Relaxed structures from a DFT study of atomic Cl adsorbed on Si-terminated tetragonal WSi2(112) precovered with 2.4 O per nm²

They can include metastable forms and reference structures, such as a clean host or a free molecule. Learned potentials proposed many of the starting structures, and made any amorphous part.

A slab (O3Si60W24), relaxed in rev-vdW-DF2 with the first 48 atoms held:
87
Lattice="12.8777 0 0 -3.2607 9.6582 0 0 0 25" pbc="T T F"
Si 3.079 3.092 6
Si 9.518 3.092 6
Si -0.154 6.311 6
Si 6.285 6.311 6
Si 3.051 9.531 6
Si 9.49 9.531 6
Si 5.51 2.3 6.67
Si 11.949 2.3 6.67
Si 2.276 5.519 6.67
Si 8.715 5.519 6.67
Si -0.957 8.739 6.67
Si 5.482 8.739 6.67
W 1.479 1.485 7.322
W 7.918 1.485 7.322
W 4.685 4.705 7.322
W 11.124 4.705 7.322
W 1.451 7.924 7.322
W 7.89 7.924 7.322
Si 3.887 0.671 7.973
Si 10.326 0.671 7.973
Si 0.654 3.89 7.973
Si 7.093 3.89 7.973
Si 3.86 7.109 7.973
Si 10.299 7.109 7.973
Si 3.085 3.098 8.643
Si 9.524 3.098 8.643
Si -0.148 6.317 8.643
Si 6.29 6.317 8.643
Si 3.057 9.537 8.643
Si 9.496 9.537 8.643
W 5.493 2.283 9.294
W 11.932 2.283 9.294
W 2.26 5.503 9.294
W 8.699 5.503 9.294
W -0.973 8.722 9.294
W 5.465 8.722 9.294
Si 1.462 1.468 9.946
Si 7.901 1.468 9.946
Si 4.668 4.688 9.946
Si 11.107 4.688 9.946
Si 1.435 7.907 9.946
Si 7.874 7.907 9.946
Si 3.893 0.676 10.616
Si 10.332 0.676 10.616
Si 0.66 3.896 10.616
Si 7.099 3.896 10.616
Si 3.866 7.115 10.616
Si 10.304 7.115 10.616
W 3.07 3.088 11.284
W 9.523 3.1 11.311
W -0.147 6.31 11.282
W 6.287 6.311 11.286
W 3.034 9.522 11.268
W 9.506 9.54 11.361
Si 5.503 2.296 11.881
Si 11.908 2.309 11.944
Si 2.28 5.524 11.887
Si 8.72 5.493 11.881
Si -0.95 8.716 11.912
Si 5.473 8.727 11.89
Si 11.124 4.75 12.569
Si 7.85 1.424 12.682
Si 1.52 1.53 12.663
Si 4.667 4.68 12.744
Si 1.469 7.9 12.683
Si 7.844 7.88 12.805
W 3.913 0.699 13.186
W 10.282 0.666 13.159
W 0.679 3.942 13.186
W 7.14 3.901 13.196
W 3.892 7.133 13.185
W 10.343 7.072 13.154
Si 3.054 3.086 13.905
Si -0.197 6.277 13.914
Si 6.207 6.298 13.919
Si 2.981 9.527 13.898
Si 9.435 9.544 13.854
Si 9.347 2.894 13.967
Si 5.47 2.444 14.397
Si 2.36 5.554 14.406
Si 8.536 5.751 14.372
Si 5.294 8.975 14.435
Si -0.639 8.623 14.46
Si -0.867 2.708 14.607
O -2.385 8.658 14.84
O 11.941 1.013 14.89
O 10.538 3.287 15.14

A slab (O3Si60W24), relaxed in rev-vdW-DF2 with the first 48 atoms held:
87
Lattice="12.8777 0 0 -3.2607 9.6582 0 0 0 25" pbc="T T F"
Si 3.079 3.092 6
Si 9.518 3.092 6
Si -0.154 6.311 6
Si 6.285 6.311 6
Si 3.051 9.531 6
Si 9.49 9.531 6
Si 5.51 2.3 6.67
Si 11.949 2.3 6.67
Si 2.276 5.519 6.67
Si 8.715 5.519 6.67
Si -0.957 8.739 6.67
Si 5.482 8.739 6.67
W 1.479 1.485 7.322
W 7.918 1.485 7.322
W 4.685 4.705 7.322
W 11.124 4.705 7.322
W 1.451 7.924 7.322
W 7.89 7.924 7.322
Si 3.887 0.671 7.973
Si 10.326 0.671 7.973
Si 0.654 3.89 7.973
Si 7.093 3.89 7.973
Si 3.86 7.109 7.973
Si 10.299 7.109 7.973
Si 3.085 3.098 8.643
Si 9.524 3.098 8.643
Si -0.148 6.317 8.643
Si 6.29 6.317 8.643
Si 3.057 9.537 8.643
Si 9.496 9.537 8.643
W 5.493 2.283 9.294
W 11.932 2.283 9.294
W 2.26 5.503 9.294
W 8.699 5.503 9.294
W -0.973 8.722 9.294
W 5.465 8.722 9.294
Si 1.462 1.468 9.946
Si 7.901 1.468 9.946
Si 4.668 4.688 9.946
Si 11.107 4.688 9.946
Si 1.435 7.907 9.946
Si 7.874 7.907 9.946
Si 3.893 0.676 10.616
Si 10.332 0.676 10.616
Si 0.66 3.896 10.616
Si 7.099 3.896 10.616
Si 3.866 7.115 10.616
Si 10.304 7.115 10.616
W 3.076 3.103 11.299
W 9.507 3.075 11.288
W -0.165 6.294 11.288
W 6.282 6.322 11.299
W 3.041 9.514 11.288
W 9.488 9.542 11.299
Si 5.486 2.282 11.899
Si 11.939 2.28 11.897
Si 2.267 5.499 11.897
Si 8.692 5.501 11.899
Si -0.98 8.72 11.899
Si 5.473 8.719 11.897
Si 1.455 1.517 12.529
Si 4.661 4.736 12.529
Si 7.867 7.956 12.529
Si 7.864 1.462 12.736
Si 11.07 4.682 12.736
Si 1.398 7.901 12.736
W 3.895 0.69 13.177
W 10.376 0.694 13.208
W 0.704 3.914 13.208
W 7.1 3.909 13.177
W 3.91 7.133 13.208
W 10.306 7.129 13.177
Si 9.403 3.078 13.924
Si -0.269 6.298 13.924
Si 2.937 9.517 13.924
Si 2.809 2.82 14.099
Si 6.015 6.039 14.099
Si 9.22 9.259 14.099
Si 5.341 2.62 14.411
Si 11.738 2.673 14.362
Si 8.547 5.84 14.411
Si 2.066 5.893 14.362
Si -1.125 9.059 14.411
Si 5.271 9.112 14.362
O 0.811 0.166 15.173
O 4.017 3.386 15.173
O 7.223 6.605 15.172

A slab (O3Si60W24), relaxed in rev-vdW-DF2 with the first 48 atoms held:
87
Lattice="12.8777 0 0 -3.2607 9.6582 0 0 0 25" pbc="T T F"
Si 3.079 3.092 6
Si 9.518 3.092 6
Si -0.154 6.311 6
Si 6.285 6.311 6
Si 3.051 9.531 6
Si 9.49 9.531 6
Si 5.51 2.3 6.67
Si 11.949 2.3 6.67
Si 2.276 5.519 6.67
Si 8.715 5.519 6.67
Si -0.957 8.739 6.67
Si 5.482 8.739 6.67
W 1.479 1.485 7.322
W 7.918 1.485 7.322
W 4.685 4.705 7.322
W 11.124 4.705 7.322
W 1.451 7.924 7.322
W 7.89 7.924 7.322
Si 3.887 0.671 7.973
Si 10.326 0.671 7.973
Si 0.654 3.89 7.973
Si 7.093 3.89 7.973
Si 3.86 7.109 7.973
Si 10.299 7.109 7.973
Si 3.085 3.098 8.643
Si 9.524 3.098 8.643
Si -0.148 6.317 8.643
Si 6.29 6.317 8.643
Si 3.057 9.537 8.643
Si 9.496 9.537 8.643
W 5.493 2.283 9.294
W 11.932 2.283 9.294
W 2.26 5.503 9.294
W 8.699 5.503 9.294
W -0.973 8.722 9.294
W 5.465 8.722 9.294
Si 1.462 1.468 9.946
Si 7.901 1.468 9.946
Si 4.668 4.688 9.946
Si 11.107 4.688 9.946
Si 1.435 7.907 9.946
Si 7.874 7.907 9.946
Si 3.893 0.676 10.616
Si 10.332 0.676 10.616
Si 0.66 3.896 10.616
Si 7.099 3.896 10.616
Si 3.866 7.115 10.616
Si 10.304 7.115 10.616
W 3.069 3.08 11.285
W 9.52 3.099 11.325
W -0.156 6.313 11.278
W 6.286 6.315 11.324
W 3.045 9.521 11.268
W 9.487 9.528 11.284
Si 5.51 2.276 11.872
Si 11.919 2.294 11.931
Si 2.271 5.513 11.879
Si 8.699 5.504 11.898
Si -0.958 8.735 11.893
Si 5.475 8.713 11.877
Si 11.136 4.745 12.587
Si 7.901 7.977 12.631
Si 7.86 1.436 12.677
Si 1.489 1.467 12.747
Si 4.633 4.661 12.675
Si 1.438 7.907 12.712
W 3.933 0.686 13.173
W 10.318 0.678 13.16
W 0.676 3.909 13.197
W 7.157 3.906 13.21
W 3.903 7.119 13.202
W 10.315 7.121 13.2
Si 3.018 3.088 13.915
Si -0.221 6.279 13.898
Si 2.972 9.54 13.908
Si 9.664 9.46 13.87
Si 9.353 2.863 14.043
Si 6.074 6.112 14.044
Si 5.266 9.041 14.349
Si 5.357 2.583 14.364
Si 2.181 5.726 14.375
Si 8.558 5.791 14.418
Si -0.819 8.747 14.433
Si 11.953 2.575 14.533
O 11.891 0.845 14.812
O 10.567 3.25 15.203
O 7.26 6.621 15.169

A slab (ClO3Si60W24), relaxed in rev-vdW-DF2 with the first 48 atoms held:
88
Lattice="12.8777 0 0 -3.2607 9.6582 0 0 0 25" pbc="T T F"
Si 3.079 3.092 6
Si 9.518 3.092 6
Si -0.154 6.311 6
Si 6.285 6.311 6
Si 3.051 9.531 6
Si 9.49 9.531 6
Si 5.51 2.3 6.67
Si 11.949 2.3 6.67
Si 2.276 5.519 6.67
Si 8.715 5.519 6.67
Si -0.957 8.739 6.67
Si 5.482 8.739 6.67
W 1.479 1.485 7.322
W 7.918 1.485 7.322
W 4.685 4.705 7.322
W 11.124 4.705 7.322
W 1.451 7.924 7.322
W 7.89 7.924 7.322
Si 3.887 0.671 7.973
Si 10.326 0.671 7.973
Si 0.654 3.89 7.973
Si 7.093 3.89 7.973
Si 3.86 7.109 7.973
Si 10.299 7.109 7.973
Si 3.085 3.098 8.643
Si 9.524 3.098 8.643
Si -0.148 6.317 8.643
Si 6.29 6.317 8.643
Si 3.057 9.537 8.643
Si 9.496 9.537 8.643
W 5.493 2.283 9.294
W 11.932 2.283 9.294
W 2.26 5.503 9.294
W 8.699 5.503 9.294
W -0.973 8.722 9.294
W 5.465 8.722 9.294
Si 1.462 1.468 9.946
Si 7.901 1.468 9.946
Si 4.668 4.688 9.946
Si 11.107 4.688 9.946
Si 1.435 7.907 9.946
Si 7.874 7.907 9.946
Si 3.893 0.676 10.616
Si 10.332 0.676 10.616
Si 0.66 3.896 10.616
Si 7.099 3.896 10.616
Si 3.866 7.115 10.616
Si 10.304 7.115 10.616
W 3.073 3.077 11.281
W 9.523 3.106 11.317
W -0.158 6.318 11.275
W 6.289 6.311 11.326
W 3.043 9.522 11.268
W 9.487 9.526 11.277
Si 5.515 2.274 11.867
Si 11.92 2.307 11.94
Si 2.271 5.508 11.877
Si 8.705 5.505 11.899
Si -0.959 8.736 11.886
Si 5.475 8.712 11.876
Si 11.148 4.731 12.607
Si 7.905 7.97 12.64
Si 7.866 1.433 12.697
Si 4.636 4.658 12.672
Si 1.44 7.905 12.718
Si 1.475 1.481 12.751
W 3.929 0.686 13.172
W 10.296 0.658 13.153
W 0.675 3.909 13.181
W 7.166 3.901 13.208
W 3.906 7.11 13.204
W 10.318 7.128 13.204
Si 3.012 3.088 13.908
Si -0.224 6.269 13.898
Si 2.979 9.542 13.904
Si 9.593 9.487 13.851
Si 9.422 2.881 14.01
Si 6.081 6.1 14.05
Si 5.367 2.571 14.349
Si 5.294 8.997 14.344
Si 2.17 5.716 14.361
Si 8.57 5.772 14.42
Si -0.862 8.777 14.4
O 11.859 0.937 14.724
Si -0.696 2.686 14.971
O 10.61 3.269 15.153
O 7.271 6.591 15.178
Cl 0.073 2.636 16.91

A slab (ClO3Si60W24), relaxed in rev-vdW-DF2 with the first 48 atoms held:
88
Lattice="12.8777 0 0 -3.2607 9.6582 0 0 0 25" pbc="T T F"
Si 3.079 3.092 6
Si 9.518 3.092 6
Si -0.154 6.311 6
Si 6.285 6.311 6
Si 3.051 9.531 6
Si 9.49 9.531 6
Si 5.51 2.3 6.67
Si 11.949 2.3 6.67
Si 2.276 5.519 6.67
Si 8.715 5.519 6.67
Si -0.957 8.739 6.67
Si 5.482 8.739 6.67
W 1.479 1.485 7.322
W 7.918 1.485 7.322
W 4.685 4.705 7.322
W 11.124 4.705 7.322
W 1.451 7.924 7.322
W 7.89 7.924 7.322
Si 3.887 0.671 7.973
Si 10.326 0.671 7.973
Si 0.654 3.89 7.973
Si 7.093 3.89 7.973
Si 3.86 7.109 7.973
Si 10.299 7.109 7.973
Si 3.085 3.098 8.643
Si 9.524 3.098 8.643
Si -0.148 6.317 8.643
Si 6.29 6.317 8.643
Si 3.057 9.537 8.643
Si 9.496 9.537 8.643
W 5.493 2.283 9.294
W 11.932 2.283 9.294
W 2.26 5.503 9.294
W 8.699 5.503 9.294
W -0.973 8.722 9.294
W 5.465 8.722 9.294
Si 1.462 1.468 9.946
Si 7.901 1.468 9.946
Si 4.668 4.688 9.946
Si 11.107 4.688 9.946
Si 1.435 7.907 9.946
Si 7.874 7.907 9.946
Si 3.893 0.676 10.616
Si 10.332 0.676 10.616
Si 0.66 3.896 10.616
Si 7.099 3.896 10.616
Si 3.866 7.115 10.616
Si 10.304 7.115 10.616
W 9.491 9.52 11.227
W 3.077 3.089 11.278
W 9.518 3.107 11.324
W -0.159 6.316 11.295
W 6.281 6.303 11.277
W 3.04 9.52 11.264
Si 5.515 2.297 11.872
Si 2.286 5.499 11.877
Si 8.707 5.513 11.873
Si -1.019 8.749 11.908
Si 5.484 8.724 11.859
Si 11.927 2.259 11.951
Si 1.491 1.496 12.592
Si 11.125 4.757 12.606
Si 7.872 1.436 12.693
Si 1.421 7.91 12.708
Si 7.89 7.959 12.709
Si 4.667 4.689 12.774
W 3.928 0.691 13.171
W 10.325 0.678 13.15
W 0.674 3.902 13.194
W 7.169 3.886 13.216
W 3.888 7.136 13.19
W 10.301 7.173 13.228
Si 2.983 3.042 13.901
Si -0.268 6.264 13.934
Si 6.233 6.36 13.879
Si 2.98 9.532 13.887
Si 9.399 2.861 14.052
Si 2.114 5.796 14.334
Si 8.536 5.772 14.324
Si 5.309 9.005 14.348
Si 5.368 2.548 14.356
Si -0.88 8.876 14.437
Si 11.968 2.461 14.507
O 11.907 0.742 14.756
Si 9.485 8.896 15.052
O 10.617 3.211 15.211
O -1.903 9.405 15.663
Cl 8.362 8.235 16.694

A slab (ClO3Si60W24), relaxed in rev-vdW-DF2 with the first 48 atoms held:
88
Lattice="12.8777 0 0 -3.2607 9.6582 0 0 0 25" pbc="T T F"
Si 3.079 3.092 6
Si 9.518 3.092 6
Si -0.154 6.311 6
Si 6.285 6.311 6
Si 3.051 9.531 6
Si 9.49 9.531 6
Si 5.51 2.3 6.67
Si 11.949 2.3 6.67
Si 2.276 5.519 6.67
Si 8.715 5.519 6.67
Si -0.957 8.739 6.67
Si 5.482 8.739 6.67
W 1.479 1.485 7.322
W 7.918 1.485 7.322
W 4.685 4.705 7.322
W 11.124 4.705 7.322
W 1.451 7.924 7.322
W 7.89 7.924 7.322
Si 3.887 0.671 7.973
Si 10.326 0.671 7.973
Si 0.654 3.89 7.973
Si 7.093 3.89 7.973
Si 3.86 7.109 7.973
Si 10.299 7.109 7.973
Si 3.085 3.098 8.643
Si 9.524 3.098 8.643
Si -0.148 6.317 8.643
Si 6.29 6.317 8.643
Si 3.057 9.537 8.643
Si 9.496 9.537 8.643
W 5.493 2.283 9.294
W 11.932 2.283 9.294
W 2.26 5.503 9.294
W 8.699 5.503 9.294
W -0.973 8.722 9.294
W 5.465 8.722 9.294
Si 1.462 1.468 9.946
Si 7.901 1.468 9.946
Si 4.668 4.688 9.946
Si 11.107 4.688 9.946
Si 1.435 7.907 9.946
Si 7.874 7.907 9.946
Si 3.893 0.676 10.616
Si 10.332 0.676 10.616
Si 0.66 3.896 10.616
Si 7.099 3.896 10.616
Si 3.866 7.115 10.616
Si 10.304 7.115 10.616
W 3.081 3.074 11.287
W 9.516 3.112 11.305
W -0.154 6.333 11.307
W 6.282 6.297 11.284
W 3.046 9.53 11.253
W 9.481 9.516 11.285
Si 5.527 2.289 11.871
Si 11.909 2.301 11.935
Si 2.267 5.503 11.889
Si 8.709 5.515 11.893
Si -0.954 8.717 11.899
Si 5.476 8.727 11.873
Si 11.119 4.715 12.536
Si 1.477 7.975 12.587
Si 7.853 1.43 12.717
Si 1.455 1.476 12.734
Si 4.657 4.681 12.749
Si 7.85 7.911 12.796
W 3.943 0.707 13.171
W 10.276 0.664 13.158
W 0.67 3.903 13.164
W 7.172 3.905 13.21
W 3.886 7.118 13.188
W 10.352 7.132 13.232
Si 2.995 3.079 13.918
Si 6.209 6.307 13.901
Si 2.964 9.505 13.892
Si 9.533 9.541 13.855
Si 9.413 2.893 13.998
Si -0.405 6.024 14.088
Si 5.351 2.619 14.358
Si 2.11 5.791 14.387
Si 8.558 5.79 14.381
Si -1.051 9.05 14.367
Si 5.308 8.959 14.368
O 11.828 0.999 14.736
Si -0.705 2.749 14.979
O 10.588 3.311 15.134
O 0.809 6.59 15.156
Cl 0.033 2.695 16.93

A slab (O3Si60W24), relaxed in rev-vdW-DF2 with the first 48 atoms held:
87
Lattice="12.8777 0 0 -3.2607 9.6582 0 0 0 25" pbc="T T F"
Si 3.079 3.092 6
Si 9.518 3.092 6
Si -0.154 6.311 6
Si 6.285 6.311 6
Si 3.051 9.531 6
Si 9.49 9.531 6
Si 5.51 2.3 6.67
Si 11.949 2.3 6.67
Si 2.276 5.519 6.67
Si 8.715 5.519 6.67
Si -0.957 8.739 6.67
Si 5.482 8.739 6.67
W 1.479 1.485 7.322
W 7.918 1.485 7.322
W 4.685 4.705 7.322
W 11.124 4.705 7.322
W 1.451 7.924 7.322
W 7.89 7.924 7.322
Si 3.887 0.671 7.973
Si 10.326 0.671 7.973
Si 0.654 3.89 7.973
Si 7.093 3.89 7.973
Si 3.86 7.109 7.973
Si 10.299 7.109 7.973
Si 3.085 3.098 8.643
Si 9.524 3.098 8.643
Si -0.148 6.317 8.643
Si 6.29 6.317 8.643
Si 3.057 9.537 8.643
Si 9.496 9.537 8.643
W 5.493 2.283 9.294
W 11.932 2.283 9.294
W 2.26 5.503 9.294
W 8.699 5.503 9.294
W -0.973 8.722 9.294
W 5.465 8.722 9.294
Si 1.462 1.468 9.946
Si 7.901 1.468 9.946
Si 4.668 4.688 9.946
Si 11.107 4.688 9.946
Si 1.435 7.907 9.946
Si 7.874 7.907 9.946
Si 3.893 0.676 10.616
Si 10.332 0.676 10.616
Si 0.66 3.896 10.616
Si 7.099 3.896 10.616
Si 3.866 7.115 10.616
Si 10.304 7.115 10.616
W 3.076 3.09 11.275
W 9.519 3.104 11.315
W -0.149 6.311 11.297
W 6.277 6.305 11.277
W 3.044 9.516 11.259
W 9.504 9.539 11.358
Si 5.516 2.297 11.868
Si 11.917 2.283 11.949
Si 2.284 5.503 11.876
Si 8.698 5.506 11.882
Si -0.975 8.732 11.917
Si 5.479 8.722 11.861
Si 1.508 1.505 12.631
Si 11.127 4.742 12.591
Si 7.863 1.433 12.688
Si 1.455 7.9 12.692
Si 7.852 7.925 12.747
Si 4.664 4.68 12.756
W 3.955 0.688 13.159
W 10.302 0.685 13.153
W 0.673 3.913 13.198
W 7.156 3.896 13.206
W 3.892 7.126 13.191
W 10.309 7.108 13.16
Si 3.003 3.041 13.899
Si -0.233 6.272 13.93
Si 6.231 6.327 13.894
Si 2.987 9.53 13.885
Si 9.364 2.878 14.027
Si 9.669 9.307 14.197
Si 5.389 2.53 14.359
Si 2.194 5.7 14.352
Si 8.555 5.787 14.359
Si -0.721 8.739 14.444
Si 5.3 8.989 14.357
Si 11.943 2.555 14.525
O 11.831 0.832 14.808
O 10.567 3.26 15.195
O -1.961 9.475 15.341
